a-InZnO (In:Zn = 1:3), Zn atom (bonded to 4 O; 2.35 Å from the defect) at interstitial H (charge -1; as a hydroxyl; nearest metals Zn at 2.2 Å, Zn at 2.4 Å, Zn at 2.4 Å, Zn at 2.4 Å and Zn at 2.4 Å) / LAK on r2SCAN geometries (remark: such values missed their lab check; a learned potential made the glass; it may ionize in a larger cell; metals trap two of the electrons, and in HSE06 such forms are almost never as stable as charge +1) / ⁶⁷Zn quadrupolar coupling constant C_Q 28.1 MHz
α-cristobalite SiO2(101) with 4.9 single silanols per nm², Hf atom (in C12H15Hf; bonded to H and 10 C, and to O of the surface) of the adsorbed product of the step O-Hf(MeCp)2(OMe)* → O-HfH(MeCp)2* + H2C=O (earlier: Hf(MeCp)2Me(OMe) binds at O-H and loses Me as CH4), coverage 0.61 per nm² / r2SCAN ΔSCF on r2SCAN+rVV10 geometries (remark: its lab check passed, but had no case like this; its calibration, in a metal, may not carry over; the product may have lower forms; less sure for a transition metal in a compound) / Hf 4f7/2 XPS binding energy referred to the vacuum level of the surface before adsorption and calibrated to a single measured peak 21.53 eV